First-principles data

Zr<sub>3</sub>VN (C2/m) | r²SCAN | mean V–neighbor distance (2 nearest neighbors) 1.974 Å
Sb2TaVO8 (Cm) | r²SCAN | mean V–neighbor distance (2 nearest neighbors) 1.714 Å | mean Ta–neighbor distance (2 nearest neighbors) 1.879 Å